Calculated properties

[r2SCAN] cubic Li2PtH6 (lithium hexahydridoplatinate(IV)) (Fm-3m, no. 225): electron DOS effective mass = 0.85 m0, conduction-band effective DOS at 300 K = 2e+19 cm^-3, spacing of the two lowest CBs = 4.78 eV, hole effective mass m_p* = 0.69 m0, valence-band density-of-states effective mass = 4.7 m0, effective DOS N_v (T = 300 K) = 2.5e+20 cm^-3
[r²SCAN+U] NaSrCrF6 (P21/c): electron DOS effective mass = 4.5 m0, conduction-band effective DOS at 300 K = 2.4e+20 cm^-3, ΔE to next CB (same spin) = 0.00 eV, separation between the spin-up and spin-down conduction band minima = 0.82 eV, hole effective mass m_p* = 48 m0, valence-band density-of-states effective mass = 17 m0
[r2SCAN] orthorhombic SrCuScSe3 (Pnma, no. 62): electron DOS effective mass = 1.2 m0, conduction-band effective DOS at 300 K = 3.1e+19 cm^-3, spacing of the two lowest CBs = 0.00 eV, hole effective mass m_p* = 0.80 m0, valence-band density-of-states effective mass = 1.1 m0, effective DOS N_v (T = 300 K) = 2.9e+19 cm^-3
[r²SCAN+rVV10] monoclinic Rb2NbI4Br2 (C2/m, no. 12): electron DOS effective mass = 2.5 m0, conduction-band effective DOS at 300 K = 9.9e+19 cm^-3, ΔE to next CB (same spin) = 0.07 eV, hole effective mass m_p* = 9.9 m0, valence-band density-of-states effective mass = 11 m0, effective DOS N_v (T = 300 K) = 8.7e+20 cm^-3